| compound | space group | case | theory | result |
|---|---|---|---|---|
| IrSi (iridium monosilicide) | No. 14 | (100) slab, thickness t = 8.4 Å | hybrid DFT (HSE06) | density of states within about 0.2 eV of the Fermi level 0.291 states/eV per atom |
| BMgPdRh2 | No. 123 | neutral Rh antisite on the Mg site (Rh(Mg)), pure-element reservoirs, 30-atom supercell | DFT (r2SCAN) | formation energy 2.60 eV |
| S2Sb6Se4Te3 | No. 2 | - | HSE06+D3 | hole mass (harmonic mean over directions) 0.417 m_e |
| (101)-oriented Co4CuPt5 surface | No. 123 | thickness t = 10.6 Å | DFT-PBEsol | density of states within about 0.2 eV of the Fermi level 1.079 states/eV per atom; spin polarisation near the Fermi level -56.14 %; largest spin moment on one atom 2.048 μB |